First-principles data

Formula & Space group & Case & Functional & E(ε) − E(0) [meV per atom] & Mean in-plane stress σ$_∥$ (positive = tensile) [GPa] \\
\hline
trigonal CdZn$_5$S$_5$Se & P3m1 & +1.6% biaxial strain in the (10-10) plane, other dimensions held & PBE & 4.541 & 2.238 \\